First-principles data

## amorphous SiO<sub>2</sub> with 4.1 OH/nm², RuO4 adsorbed on a full inhibitor layer of 1,3-dimethylimidazol-2-ylidene (bound by IMe + H* → C5H9N2*; 0.7 per nm²), 1.45 nm² cell
transition-state theory on optB88-vdW//r²SCAN+rVV10 results
remark: not checked against measurements; one patch of a glass that a learned potential made; the slab has a lower form; with estimated vibrations
Arrhenius activation energy of molecular desorption (250 °C): 0.55 eV
log10 of the rate constant of molecular desorption in s⁻¹ (150 °C): 8.8
log10 of the rate constant of molecular desorption in s⁻¹ (250 °C): 10.1
log10 of the rate constant of molecular desorption in s⁻¹ (350 °C): 10.9